| Compound | Case | Method | Remark | Result |
|---|---|---|---|---|
| orthorhombic-phase Hf0.5Zr0.5O2 with TiN(111) top and bottom electrodes | O on N's site (3.5 Å into the electrode from the electrode's outer plane that the polarization points towards; nearest its centre are O at 0.0 Å, Ti at 2.2 Å and Ti at 2.2 Å) in a stack | PBEsol on r2SCAN geometries | atoms' shifts narrowly missed their lab check; one small model of the interface; the stack's own moments are left out | defect-induced Ti 2p BE shift without final-state effects (mean of 6 atoms 2.2 Å from the defect center) -0.02 eV; defect-induced N 1s BE shift without final-state effects (mean of 10 atoms 3.0 Å from the defect center) 0.02 eV |
| TiN(001)/HfO2(010)/TiN(001) heterostructure with HfO2 in the monoclinic phase | N vacancy (4.2 Å into the electrode from the electrode's outer plane; nearest its centre are Ti at 2.2 Å, Ti at 2.2 Å and Ti at 2.2 Å) in a stack | PBEsol on r2SCAN geometries | atoms' shifts narrowly missed their lab check; one small model of the interface; the stack has a lower, rebuilt form | defect-induced ΔE_B(Ti 2p) (initial state, averaged over 5 atoms 2.2 Å from the defect center, lower of 2 distinct values there) -0.29 eV; defect-induced Ti 2p BE shift without final-state effects (one atom 2.2 Å from the defect center, higher signed value of the 2 site types there) -0.25 eV; defect-induced N 1s BE shift without final-state effects (mean of 2 atoms 2.9 Å from the defect center) 0.07 eV; defect-induced N 1s BE shift without final-state effects (mean of 8 atoms 3.0 Å from the defect center) 0.05 eV; initial-state N 1s BE with the defect minus that without it, for one atom 3.1 Å from the defect center 0.00 eV |